{"compound": "monoclinic Au₄Y(001) surface", "space_group": "C2/m", "system": "9.4 Å thick layer", "method": "DFT-PBEsol", "surface energy [J/m2]": 1.3}